First-principles data

At the RPBE level, Ru-for-Co substitution at the coincidence-site-lattice interface of CoSi2(111) (Si-terminated) and TaN(0001) (WC-type, Ta-terminated) (solute coverage 1 atom per 0.86 nm², 7:12 coincidence cell, 10.9° rotation, TaN strained -2.2% and -2.2%) (remark: not checked against measurements; an idealized interface, with no sites tried inside the TaN) shows a solute binding energy at the most stable site relative to a substitutional site in bulk CoSi2, negative if bound of -0.95 eV.
According to GGA-PBEsol, aluminum substituting for cobalt at the coincidence interface between Si-terminated CoSi2(111) and Si-terminated 3C-SiC(111) (solute coverage 1 atom per 1.10 nm², 9:13 coincidence cell, 13.9° rotation, SiC strained 1.5% and 1.5%) (remark: not checked against measurements; an idealized interface, with no sites tried inside the SiC) has a solute binding energy at the most stable site relative to a substitutional site in bulk CoSi2, negative if bound of -0.95 eV.
According to r²SCAN, Cu substituting for Si at the coincidence interface of Si-terminated CoSi2(111) with Ru(0001) (substituting for Si 2.5 Å from the interface plane, one solute atom per 0.86 nm², matched at 7:13 surface cells, rotated by 5.2°, Ru strained by 2% and 2%) (remark: not checked against measurements; an idealized interface, with no sites tried inside the Ru) has a solute segregation energy, referenced to a substitutional site in bulk CoSi2 (negative values favour segregation) of -0.39 eV.
At the RPBE level, substitutional Cl on the Si sublattice at the Σ9 (221)[1-10] symmetric tilt boundary of CaF2-type CoSi2 (one solute per 1.27 nm² of boundary area) (remark: not checked against measurements) shows a solute binding energy at the most stable site relative to a substitutional site in bulk CoSi2, negative if bound of -0.80 eV.